DFT results

Calculations on a freestanding sheet of ZnSnS$_{2}$ with TASK (remark: doubtful) yield an electron affinity of 2.36 eV.
Calculations on a freestanding sheet of PbAt$_{2}$ (bilayer, 180° twist, At above subsurface At) with HSE06 yield an electron affinity of 3.77 eV.